Calculated properties

At the r2SCAN fit to orders, Monte Carlo level, VO (Cmcm) (transition: Néel) shows a Néel temperature by the fit to orders of 1161 K.

According to r2SCAN fit to orders, Monte Carlo, Sr<sub>2</sub>FeInO<sub>5</sub> (Ima2, no. 46) (transition: Néel) has a Néel temperature by the fit to orders of 48 K.